Computed values

AuHf in P4/nmm, #129, point defect O_i×, periodic cell with 32 atoms | vdW-DF-cx | density of states within about 0.4 eV of the Fermi level 0.466 states/eV per atom
Sr2PtZn7 in P-4m2, #115, point defect Vac_Zn× (site 5 of 5), periodic cell with 30 atoms | DFT-PBEsol | density of states within about 0.4 eV of the Fermi level 0.442 states/eV per atom